zincblende ZnPo was studied in HSE06, where its calculated VBM–CBM gap equals 0.42 eV.
Within vdW-DF-cx, In₂V₂O₇ in C2/m (remark: doubtful: the gap is so narrow that the bands may be crossed or inverted) is found to have a calculated VBM–CBM gap of 0.14 eV.
When bulk AuAl (phase not stated) is measured, the band gap is 0 eV (metallic, no gap). Within HSEsol, the (0001) surface of AuAl in P6₃/mcm (4.8 Å thick) is found to have a calculated VBM–CBM gap of 0.00 eV.
Pb2Sn4S3Se3 in P-3m1 was studied in HSE12, where its calculated VBM–CBM gap equals 0.16 eV.
Within LDA, a (010)-cut slab of W₅Ag (~14 Å slab cut parallel to {100} of the cubic parent structure, with Re occupying the outermost W sites) is found to have a calculated VBM–CBM gap of 0.00 eV.
Cd₆S₅Se in C222 was studied in HSE06, where its calculated VBM–CBM gap equals 1.96 eV.
Within r2SCAN, the (001) surface of PbPo in Fm3̄m (6.6 Å thick) is found to have a calculated VBM–CBM gap of 1.17 eV.
Within r2SCAN+SOC, the (001) surface of Ra₂PdO₃ in Immm (20.2 Å thick) is found to have a calculated VBM–CBM gap of 0.19 eV.
Mo6SbAs in Pm-3 was studied in HSE12s, where its calculated VBM–CBM gap equals 0.00 eV.
Within HSE06, the (001) surface of Zr₂AuC in Cmcm (9.3 Å thick) is found to have a calculated VBM–CBM gap of 0.00 eV.
Zr₂S in Cmcm was studied in HSE06, where its calculated VBM–CBM gap equals 0.00 eV.
Within PBEsol+DMFT, MnZn in Pm3̄m is found to have a calculated VBM–CBM gap of 0.00 eV.
Within HSE03, the (100) surface of AgZn₂BO₄ in I4̄2m (11.8 Å thick) is found to have a calculated VBM–CBM gap of 1.87 eV.
Within BEEF-vdW, a (110) film of MgPdAuZn (about 13 Å thick) is found to have a calculated VBM–CBM gap of 0.00 eV.
CaSnHgO₂Cl₂ in Cm was studied in HSE06, where its calculated VBM–CBM gap equals 3.25 eV.
The (100) surface of Fe₄Pt₂Pd₃ in C2/m (8.0 Å thick) was studied in PBEsol, where its calculated VBM–CBM gap equals 0.00 eV.
Within r2SCAN+rVV10, ZrV2Ge2 in P4/mbm is found to have a calculated VBM–CBM gap of 0.00 eV.
Within HSE06, the (101̄0) surface of InSbTe₂ in R3̄m (6.4 Å thick) is found to have a calculated VBM–CBM gap of 0.39 eV.
Within mBEEF, the (112̄0) surface of ordered Ga₀.₇₅Al₀.₂₅P₀.₇₅Sb₀.₂₅ in R3m (9.9 Å thick) is found to have a calculated VBM–CBM gap of 0.90 eV.
Nb₈Ni₃Pt in I4mm was studied in vdW-DF3-opt2, where its calculated VBM–CBM gap equals 0.00 eV.
Zr₄In₂N in I4₁/amd was studied in HSE06, where its calculated VBM–CBM gap equals 0.00 eV.
ordered ZnTe₀.₂S₀.₄Se₀.₄ in P1 was studied in HSE06, where its calculated VBM–CBM gap equals 2.69 eV.
Within r2SCAN+D3(BJ), an atomically thin sheet of Li₂UBr₆ in P3̄1c (thickness of 2 layers) (remark: not the ground state; doubtful) is found to have a calculated VBM–CBM gap of 1.06 eV.
ScAlSe2Te in Imm2 was studied in rVV10, where its calculated VBM–CBM gap equals 0.55 eV.
Au₃Sn₂Sb in C2/c was studied in HSE06, where its calculated VBM–CBM gap equals 0.00 eV.
Within LAK, Ni₆TiSiGe₃ in P6̄m2 is found to have a calculated VBM–CBM gap of 0.00 eV.
The (100) surface of Ag5Cu3 in C2/m (13.5 Å film) was studied in HSE06, where its calculated VBM–CBM gap equals 0.00 eV.
Within PBEsol, the (010) surface of ordered Mg₀.₂₅Zn₀.₇₅Se₀.₂₅Te₀.₇₅ in Cm (8.5 Å thick) is found to have a calculated VBM–CBM gap of 2.01 eV.
The (100) surface of CsCu₂Cl₂I in P2₁/m (7.1 Å thick) was studied in HSE12s, where its calculated VBM–CBM gap equals 3.79 eV.
Within LDA, the (010) surface of AgCdInS3 in Cm (4.1 Å film) is found to have a calculated VBM–CBM gap of 1.67 eV.
The (110) surface of YZrZn₂ in P4/mmm (7.2 Å thick) was studied in HSE06, where its calculated VBM–CBM gap equals 0.00 eV.
The (110) surface of InAl2As3 in Cmc21 (12.3 Å film) was studied in HSE12s, where its calculated VBM–CBM gap equals 2.04 eV.